## reactant complex of the gas-phase silylation Hf(N(CH3)2)3Cp + SiH4 → Hf(N(CH3)2)2(SiH3)Cp + HN(CH3)2, singlet
r2SCAN-D4//ωB97X-D3(BJ) results
remark: not checked against measurements
H(298 K) − ΣH(free reactants, 298 K): -3.4 kJ mol⁻¹

## the reactant complex of the gas-phase abstraction Mo((CH3)3CN)2Cl2 + CH3 → Mo((CH3)3CN)2Cl + CH3Cl, doublet
ωB97M-V//ωB97X-D3(BJ) results
remark: not checked against measurements
H(298 K) − ΣH(free reactants, 298 K): -5.7 kJ mol⁻¹

## pre-reactive complex in the gas-phase insertion reaction of WCl$_5$ with SiHCl to give W(SiHCl$_2$)Cl$_4$, doublet
PBE0-D3(BJ)//ωB97X-D3(BJ) results
remark: not checked against measurements; strong spin-orbit coupling is left out
H(298 K) − ΣH(free reactants, 298 K): -122.9 kJ mol⁻¹

## product complex of the gas-phase ligand exchange SiF4 + Al(N(CH3)2)3 → SiF3N(CH3)2 + Al(N(CH3)2)2F, singlet
r2SCAN-D4//ωB97X-D3(BJ) results
remark: not checked against measurements
H(298 K) − ΣH(free reactants, 298 K): -151.3 kJ mol⁻¹

## the product complex of the gas-phase ligand exchange Ti(CH3)Cl3 + AlI3 → Ti(CH3)Cl2I + AlClI2, singlet
r2SCAN-D4//ωB97X-D3(BJ) results
remark: not checked against measurements
H(298 K) − ΣH(free reactants, 298 K): -56.8 kJ mol⁻¹

## product complex (PC) of the gas-phase ligand-transfer reaction Co(acac)2 + BCl$_3$ → Co(acac)Cl + BCl$_2$OC(CH$_3$)(CHC(CH$_3$)(O)), quartet; acac: acetylacetonate
r2SCAN-D4//ωB97X-D3(BJ) results
remark: not checked against measurements
H(298 K) − ΣH(free reactants, 298 K): -142.7 kJ mol⁻¹

## product complex of the gas-phase reaction Hf(MeCp)2(CH3)2 + SiH(NH2)3 → HfH(MeCp)(CH3)2 + Si(NH2)3(cyclo[C(CH3)CHCHCHCH]), singlet; second reactant: a molecular model of a hydride on nitride; surface modeled: silicon nitride
ωB97M-V//ωB97X-D3(BJ) results
remark: not checked against measurements
H(298 K) − ΣH(free reactants, 298 K): 87.3 kJ mol⁻¹

## an intermediate of the gas-phase protolysis Ta(NH2)Br4 + NH3 → Ta(NH2)2Br3 + HBr, singlet, whose only reacting bonds are the old H-N and the new Ta-N
PBE0-D3(BJ)//ωB97X-D3(BJ) results
remark: not checked against measurements
H(298 K) − ΣH(free reactants, 298 K): 4.9 kJ mol⁻¹